Computed values

Task: estimate the SCAN result for Na3Li2SbO5 (Cm) (remark: doubtful: it includes the strain energy of another functional's geometry).
Answer: Li5SbO5–Na5SbO5 mixing energy (C2/m endmembers as reference) 37.28 meV atom⁻¹